Computed values

We ran r2SCAN on HSE06 geometries on the S(As)–Ga(As) center in cubic GaAs (charge 0, spin 1/2, about C1 symmetry, nucleus: As with 4 Ga at 2.45 to 2.49 Å, 3.94 Å from the atom with the most spin) (remark: sensitive to the k-mesh; the isotropic part lacks core polarization; in a test radical the isotropic part was over 25% off the all-electron value) and found that its A_iso(⁷⁵As) is 67.3 MHz and its axial hyperfine interaction parameter b for ⁷⁵As (where A∥ = a + 2b) is 23.2 MHz.